Simulation summary

compound & method & remark & Allen-Feldman thermal conductivity at 300 K [W/(m K)] & thermal diffusivity at 300 K [mm²/s] \\
\hline
Si$_{29}$C$_{34}$N$_{18}$H$_{19}$ glass (at.%, 2.584 g/cc) & r²SCAN+rVV10 & a learned potential made the glass; this method failed its lab check; its conductivities tend to be low & 1.21 & 0.597 \\
Ge$_{30}$Sb$_{21}$Se$_{26}$S$_{23}$ glass & r²SCAN+rVV10 & a learned potential made the glass; this method failed its lab check; its conductivities tend to be low & 0.177 & 0.125 \\
amorphous Hf40Y28Ta27La5 oxide & r²SCAN+rVV10 & a learned potential made the glass; this method failed its lab check; its conductivities tend to be low & 0.812 & 0.333 \\
amorphous As50Sb20Te30 & r²SCAN+rVV10 & a learned potential made the glass; this method failed its lab check; its conductivities tend to be low & 0.158 & 0.118 \\
amorphous Hf69Ta31 oxide & r²SCAN+rVV10 & a learned potential made the glass; this method failed its lab check; its conductivities tend to be low & 0.821 & 0.327 \\
Hf$_{0.82}$Al$_{0.18}$O$_{1.535}$N$_{0.25}$ glass & r²SCAN+rVV10 & a learned potential made the glass; this method failed its lab check; its conductivities tend to be low & 0.807 & 0.323 \\
64.5TiO$_2$·21.5SiO$_2$·7.5La$_2$O$_3$·6.5HfO$_2$ glass & r²SCAN+rVV10 & a learned potential made the glass; this method failed its lab check; its conductivities tend to be low & 0.930 & 0.385 \\
amorphous C65H22Si13 at 2.106 g/cm³ & r²SCAN+rVV10 & a learned potential made the glass; this method failed its lab check; its conductivities tend to be low & 1.01 & 0.564 \\
Ge$_{20}$Te$_{32}$Se$_{48}$ glass & r²SCAN+rVV10 & a learned potential made the glass; this method failed its lab check; its conductivities tend to be low & 0.127 & 0.105 \\
26.7Nb$_2$O$_5$·26La$_2$O$_3$·47.3ZrO$_2$ glass & r²SCAN+rVV10 & a learned potential made the glass; this method failed its lab check; its conductivities tend to be low & 0.790 & 0.345 \\
amorphous C92H8 at 2.359 g/cm³ & r²SCAN+rVV10 & a learned potential made the glass; this method failed its lab check; its conductivities tend to be low & 1.78 & 0.973 \\
As$_{14}$Sb$_{36}$Se$_{50}$ glass & r²SCAN+rVV10 & a learned potential made the glass; this method failed its lab check; its conductivities tend to be low & 0.164 & 0.124 \\
amorphous Zr57Al32Nb11 oxide & r²SCAN+rVV10 & a learned potential made the glass; this method failed its lab check; its conductivities tend to be low & 1.04 & 0.415 \\
71SiO$_2$·29Al$_2$O$_3$ glass & r²SCAN+rVV10 & a learned potential made the glass; this method failed its lab check; its conductivities tend to be low & 1.00 & 0.515 \\
Ge$_{43}$Se$_{40}$S$_{17}$ glass & r²SCAN+rVV10 & a learned potential made the glass; this method failed its lab check; its conductivities tend to be low & 0.195 & 0.135 \\
77ZnO·13GeO$_2$·10SiO$_2$ glass & r²SCAN+rVV10 & a learned potential made the glass; this method failed its lab check; its conductivities tend to be low & 0.713 & 0.271 \\
In$_{13}$Ge$_{10}$Te$_{16}$Se$_{61}$ glass & r²SCAN+rVV10 & a learned potential made the glass; this method failed its lab check; its conductivities tend to be low & 0.144 & 0.111 \\
SiO$_{1.505}$N$_{0.33}$ glass & r²SCAN+rVV10 & a learned potential made the glass; this method failed its lab check; its conductivities tend to be low & 1.00 & 0.572 \\